Calculated properties

crystal	case	functional	remark	result
organosilicate glass (SiCOH) with one methyl group to each Si (modelled as Si22C22O33H66)	reaction Si-CH3 + CH3OH → Si-OCH3 + CH4 of one molecule with one Si-CH3 bond, at one 1.85 Å bond picked for a low transition state, with the attacked Si bonded to 2 O and 2 C, and the leaving C to 3 H and 1 Si at angles of 111°, 111° and 112° to the bond	rev-vdW-DF2 on r2SCAN+rVV10 geometries	barely checked against measurements; the glass is a bond-switching model; probably about 0.2 eV too low, to judge by coupled cluster on molecules	transition-state energy (relative to the free gas and the empty glass) 1.47 eV; activation barrier (from the molecule's lowest state beside the bond) 1.73 eV
polar orthorhombic HfO2 (space group 29) with cation-site Y at 6.25% and compensating O vacancies on 1.56% of the O sublattice	Hf30Y2O63 SQS (one configuration), (001) film strained biaxially by -2%, collective polarization reversal, anions crossing the cation planes, Pbcm-mediated	HSE06 on r2SCAN+rVV10 geometries	not checked against measurements	switching barrier 164.6 meV per formula unit
amorphous In-Ga-O with In:Ga = 1:2	Ga atom (neighbours O at 1.85, 1.91, 1.99 and 2.07 Å; nearest metal Ga at 2.63 Å; 1.87 Å from the defect) with the most spin in its sphere at an O vacancy holding one H (charge 0; as H on metal; the missing O was bonded to 3 Ga; nearest metals Ga at 1.6 Å, Ga at 1.9 Å, Ga at 2.3 Å, In at 3.3 Å and In at 3.7 Å)	DFT-r2SCAN	a learned potential made the glass; it may ionize in a larger cell; this form is never the stable one in HSE06	net s spin on the atom (in its PAW sphere) 0.091 electrons; net p spin on the atom (in its PAW sphere) 0.078 electrons; net d spin on the atom (in its PAW sphere) 0.012 electrons
OH-terminated α-cristobalite SiO2(101) bearing 4.9 single Si–OH groups per square nanometer	surface O atom (bonded to Si, and to Mg of the adsorbate; 0.3 Å below the adsorbate-free surface's top heavy atom) beside the adsorbed product of the step O-Mg(EtCp)* + O3 → O-Mg(EtCpO3)* (earlier: Mg(EtCp)2 binds at O-H and loses EtCp as EtCpH), at a coverage of 0.61/nm²	r2SCAN+rVV10	the product may have lower forms	bond length O-Si 1.58 Å; bond length O-Mg (to the adsorbate) 1.92 Å
a-InGaZnO (In:Ga:Zn = 3:2:1)	O atom (bonded to 2 In and 1 Ga; 3.35 Å from the defect) at an O vacancy holding one H (charge +1; as H on metal; the missing O was bonded to 1 In and 2 Ga; nearest metals Ga at 1.7 Å, Ga at 2.1 Å, In at 2.5 Å, Ga at 3.0 Å and Zn at 3.6 Å)	LAK on r2SCAN geometries	such values missed their lab check; a learned potential made the glass	quadrupole coupling C_Q of ¹⁷O 5.33 MHz
a shorted capacitor of polar (Pca21) Hf0.5Zr0.5O2 (111) between Pt(111) electrodes	6 cation planes thick, ordered alloy, fcc Pt strained to fit the film, abrupt single-domain model, polarization counted from cubic fluorite, with Al in place of all the outermost cations and 1/2 O removed for each outermost cation at its top interface, polarized toward the top interface	LDA on r2SCAN+rVV10 geometries	not checked against measurements; an electrode reconstructed	out-of-plane electric field in the film (negative if it opposes the polarization) 2.8 MV/cm
O vacancy near the interface of SiO2 on a Si0.5Ge0.5(001) layer strained to the Si lattice	5.7 Å into the amorphous SiO2 from interface 1, total charge 0, reaction: Si-Si + a free H atom → Si• + H-Si, or a bridge of H	r2SCAN+rVV10	one path at one site in one model; the start is hardly a minimum; not checked against measurements	energy of the initial state relative to the neutral site alone and a free H atom -0.16 eV
rutile-phase TiO2 containing 2 Ga in place of Ti and 1 vacant O site per 8 formula units	(101) film strained to lattice-match IrO2, minimum-energy configuration among those sampled, P1 space group	DFT (LDA)	not checked against measurements; for one orientation of the dopants; the film keeps a shear from its dopants' order	strain imposed on the film's plane through the basal lattice constant (positive if tensile) -2.42 %; strain imposed on the film's plane through lattice constant c (positive if tensile) 6.58 %